{"compound": "CaMgGe", "space_group": "P6̄2m", "method": "r2SCAN", "energy above the convex hull [meV per atom]": 13, "cohesive energy [eV/atom]": 3.21, "D_calc [g/cm^3]": 3.30}
{"compound": "W₂Ru₅Ir", "space_group": "I4/mmm", "method": "r2SCAN", "orbital-resolved DOS at EF for W 5d (eV⁻¹ per W atom)": 0.30, "orbital-resolved DOS at EF for Ru 4d (eV⁻¹ per Ru atom)": 0.82, "orbital-resolved DOS at EF for Ir 5d (eV⁻¹ per Ir atom)": 0.44}
{"compound": "Na8HfP4", "space_group": "Fd-3m", "method": "r²SCAN + SOC", "SOC-induced split-off energy of the valence band [eV]": 0.023, "VB spin splitting [meV]": 0.00, "α (VB spin splitting) [eV Å]": 0.00, "magnitude of the conduction-band spin splitting [meV]": 0.00, "conduction-band spin-splitting coefficient α [eV Å]": 0.00}
{"compound": "V2Ru3Ir", "space_group": "P2/m", "system": "193Ir Mössbauer spectrum", "method": "r2SCAN", "Ir isomer shift relative to Ir metal [mm/s]": 0.97}
{"compound": "CaTaO₂N (calcium tantalum oxynitride)", "space_group": "P2₁/c", "method": "r2SCAN", "calcium electric field gradient (Vzz) [×10²¹ V/m²]": 1.59, "EFG asymmetry parameter η at the Ca site": 0.88, "absolute value of the nuclear quadrupole coupling constant of calcium [MHz]": 1.57, "position of the highest-frequency peak in the calcium NQR spectrum [MHz]": 0.308, "nitrogen electric field gradient (Vzz) [×10²¹ V/m²]": -3.20, "EFG asymmetry parameter η at the N site": 0.41}
{"compound": "Sr2CrWO6", "space_group": "I4/mmm", "method": "r²SCAN+U", "m*_DOS (electrons) [m₀]": 6.8, "NC (300 K) [cm^-3]": 4.4e+20, "CB1–CB2 separation within the CBM spin channel [eV]": 0.00, "hole eff. mass [m₀]": 1.4, "mdh* [m₀]": 2.8, "300 K effective density of valence-band states NV [cm^-3]": 1.2e+20}
{"compound": "TaIr₂Zn", "space_group": "Pmmm", "method": "r2SCAN", "orbital-resolved DOS at EF for Ta 5d (eV⁻¹ per Ta atom)": 0.69, "orbital-resolved DOS at EF for Ir 5d (eV⁻¹ per Ir atom)": 0.32, "orbital-resolved DOS at EF for Zn 3d (eV⁻¹ per Zn atom)": 0.012}
{"compound": "Ti₂Rh₂BiSb", "space_group": "Pm", "method": "r2SCAN", "average Bader charge of Ti [e]": 1.45, "average Bader charge of Rh [e]": -1.31, "average Bader charge of Bi [e]": -0.16, "average Bader charge of Sb [e]": -0.13}
{"compound": "ordered Rb₁.₅Li₀.₅USe₃", "space_group": "C2/m", "method": "r²SCAN+rVV10", "average Bader charge of Rb [e]": 0.79, "average Bader charge of Li [e]": 0.92, "average Bader charge of U [e]": 1.98, "average Bader charge of Se [e]": -1.21}
{"compound": "KNa₂AuO₂", "space_group": "Pnnm", "method": "r2SCAN", "stiffness matrix element C44 [GPa]": 25.1, "stiffness matrix element C55 [GPa]": 25.4, "stiffness matrix element C66 [GPa]": 39.9}
{"compound": "ThCoSn", "space_group": "P6̄2m", "method": "r2SCAN", "D(EF) [per eV per atom]": 0.27}
{"compound": "LaMgIr", "space_group": "Pnma", "method": "r2SCAN", "stiffness matrix element C44 [GPa]": 33.9, "stiffness matrix element C55 [GPa]": 27.8, "stiffness matrix element C66 [GPa]": 31.5}
{"compound": "PuI₃ (plutonium triiodide)", "space_group": "R3̄", "method": "r²SCAN+rVV10 shifted to the HSE06 gap", "long-wavelength index of refraction": 2.01, "high-frequency dielectric constant": 4.06, "n at 589 nm": 2.09, "static electronic birefringence": 0.072, "Δn(589 nm)": 0.104, "absorption threshold for vertical transitions at α = 1 μm⁻¹ [eV]": 2.84}
{"compound": "YZr₅N₄", "space_group": "C2/m", "method": "r2SCAN", "D(EF) [per eV per atom]": 0.37}
{"compound": "BaSrPtAg", "space_group": "Amm2", "method": "r2SCAN", "average Bader charge of Ba [e]": 1.16, "average Bader charge of Sr [e]": 1.33, "average Bader charge of Pt [e]": -1.57, "average Bader charge of Ag [e]": -0.92}
{"compound": "GdMg₂Cu₉", "space_group": "P6₃/mmc", "method": "r2SCAN", "modulus of rigidity [GPa]": 46.4, "E [GPa]": 122, "lateral contraction ratio ν": 0.32, "D_calc [g/cm^3]": 7.52, "bulk modulus under hydrostatic loading [GPa]": 112, "universal anisotropy": 0.03}
{"compound": "K₃NbTe₄", "space_group": "I4̄3m", "method": "HSE06", "calculated smallest valence-to-conduction band separation at the same k-point [eV]": 1.58, "calculated band-gap energy (incl. SOC) [eV]": 1.40, "calculated Eg^dir (with SOC) [eV]": 1.40}
{"compound": "NaAlH₄ (sodium alanate)", "space_group": "Cmcm", "method": "r2SCAN", "b-axis hole mass mh,b [m₀]": 1.4, "hole effective mass along the a axis [m₀]": 1.4, "c-axis hole mass mh,c [m₀]": 4.8}
{"compound": "Na₃ThF₇", "space_group": "Cm", "method": "r²SCAN shifted to the HSE06 gap + SOC", "long-wavelength index of refraction": 1.40, "high-frequency dielectric constant": 1.97, "n at 589 nm": 1.41, "static electronic birefringence": 0.010, "Δn(589 nm)": 0.011, "Abbe number Vd": 86}
{"compound": "AcCuOS", "space_group": "P4/nmm", "method": "r²SCAN shifted to the HSE06 gap", "absorption threshold for vertical transitions at α = 1 μm⁻¹ [eV]": 2.96, "calculated absorption onset relative to the band gap [eV]": 0.15, "absorption threshold for vertical transitions at α = 10 μm⁻¹ [eV]": 3.63, "α_dir(589 nm) [per μm]": 0.00, "limiting efficiency of a 0.5-micrometre-thick solar cell based on the direct absorption spectrum [%]": 4.8}
{"compound": "Mn3Ta2S8", "space_group": "Pbam", "method": "r2SCAN", "calculated band-gap energy (incl. SOC) [eV]": 0.00}
{"compound": "KNi₂Te₃", "space_group": "P3̄m1", "method": "r²SCAN+rVV10", "potassium electric field gradient (Vzz) [×10²¹ V/m²]": -0.84, "EFG asymmetry parameter η at the K site": 0.00, "absolute value of the nuclear quadrupole coupling constant of potassium [MHz]": 1.23, "position of the highest-frequency peak in the potassium NQR spectrum [MHz]": 0.613, "tellurium electric field gradient (Vzz) [×10²¹ V/m²]": -11.8, "EFG asymmetry parameter η at the Te site": 0.53}
{"compound": "YScInGa", "space_group": "F4̄3m", "method": "r2SCAN", "L*": 81, "CIELAB a*": 0.00, "CIELAB b*": 1, "metric chroma C*ab": 1}
{"compound": "Ta2NiIr", "space_group": "I4/mmm", "method": "r2SCAN", "interband contribution to ε2 at 0.5 eV": 57, "interband contribution to ε2 at 0.75 eV": 37, "interband contribution to ε2 at 1 eV": 33, "interband contribution to ε2 at 1.25 eV": 29, "interband contribution to ε2 at 1.5 eV": 32, "interband contribution to ε2 at 2 eV": 33}